Task: estimate the r2SCAN molecular dynamics result for one impact of a neutral 25 eV Ar atom on hydroxylated monoclinic HfO2(-111), with 2.3 terminal OH, 2.3 bridging OH and 2.3 H2O per nm² (incident along the normal, aimed at a point 0.1 Å from the highest Hf atom, on a line that passes 1.78 Å from O 1.0 Å below the top and 0.10 Å from Hf 2.1 Å below the top, slab at 0 K) (remark: one trajectory, not a mean).
Answer: max. Ar depth relative to the highest host atom (positive below, negative above) 0.59 Å, projectile–H d_min over the whole run 2.23 Å, projectile–Hf d_min over the whole run 1.58 Å and projectile–O d_min over the whole run 2.08 Å

Q: What does LC-ωPBE-D3(BJ)/SMD//B3LYP-D4 give for In–As bond cleavage in In(OH)2(H2O)-AsH2 (a cluster model of InAs) by HF in aqueous solution (4 additional explicit H₂O, etchant at 1 mol L⁻¹, path starting with binding of the new group at the metal center) (remark: this method missed its lab check; includes the metal's uptake of water; the metal may hold too few waters)?
A: The ΔG of the reactant complex vs. separated reactants (25 °C) is -22.4 kJ mol⁻¹, the Gibbs energy change at 25 °C from the separated reactants to the first intermediate (bond uncleaved, metal bearing a new group other than water) is 4.4 kJ mol⁻¹, the ΔG‡ of TS2 (3 H transfers) measured from the separated reactants at 25 °C is 49.7 kJ mol⁻¹, the Gibbs free energy change at 25 °C from the separated reactants to the second intermediate, with the bond intact and a new non-water ligand on the metal center is -1.1 kJ mol⁻¹, the G_rel of the 3rd TS (In-As bond-breaking step, T = 25 °C, zero at isolated reactants) is 12.1 kJ mol⁻¹ and the G(product complex) − G(separated reactants) at 25 °C is 4.3 kJ mol⁻¹.

Q: What does r2SCAN on HSE06 geometries give for Y_Al–Zr_Al in α-Al2O3 (charge -1, spin 1, about C1 symmetry, nucleus: O with 2 Al at 1.74 to 1.83 Å, 1 Zr at 2.10 Å and 1 Y at 2.21 Å, 2.1 Å from the atom with the most spin) (remark: in a test radical the isotropic part was over 25% off the all-electron value)?
A: The ¹⁷O isotropic hyperfine coupling constant is -0.68 MHz and the A_dip(¹⁷O) (A∥ = A_iso + 2A_dip) is 1.71 MHz.

Task: estimate the DFT-HSE06 result for O interstitial near the amorphous Al2O3/amorphous In3GaZn2O8 interface (6.2 Å into the amorphous In3GaZn2O8 layer from interface #2, charge-+2 geometry bonded to 1 In + 2 O, charge--2 geometry bonded to 2 In + 1 Zn) (remark: one site in one model; the defect moves or rebonds away from this site; its depth differs with its charge; this method missed its lab check).
Answer: effective correlation energy U (negative for negative-U behavior), charge state 0 0.98 eV